With r2SCAN+rVV10 and r2SCAN, we obtain for CaAg₂SnS₄ in I-42m (remark: signs depend on the cell's orientation) an e14 component of the piezoelectric stress tensor of -0.29 C/m² and an e36 component of the piezoelectric stress tensor of -0.59 C/m².

With r2SCAN+rVV10 and r2SCAN, we obtain for BaAu₂SiSeS₃ in P1 (remark: signs depend on the cell's orientation) an e21 component of the piezoelectric stress tensor of -0.04 C/m², an e22 component of the piezoelectric stress tensor of 0.06 C/m², an e23 component of the piezoelectric stress tensor of 0.03 C/m², an e24 component of the piezoelectric stress tensor of 0.02 C/m², an e25 component of the piezoelectric stress tensor of -0.07 C/m² and an e26 component of the piezoelectric stress tensor of 0.08 C/m².

Calculations on BaCu(SeO₃)₂ in Pmn2₁ with r2SCAN and HSE06 (remark: signs depend on the cell's orientation) yield an e15 component of the piezoelectric stress tensor of 0.08 C/m², an e24 component of the piezoelectric stress tensor of -0.05 C/m², an e31 component of the piezoelectric stress tensor of 0.14 C/m², an e32 component of the piezoelectric stress tensor of -0.25 C/m² and an e33 component of the piezoelectric stress tensor of -0.47 C/m².

With DFT (r2SCAN), we obtain for La₄Ga₆O₁₅ in Ima2 (remark: signs depend on the cell's orientation) an e15 component of the piezoelectric stress tensor of 0.94 C/m², an e24 component of the piezoelectric stress tensor of 0.09 C/m², an e31 component of the piezoelectric stress tensor of -0.01 C/m², an e32 component of the piezoelectric stress tensor of -0.29 C/m² and an e33 component of the piezoelectric stress tensor of -0.10 C/m².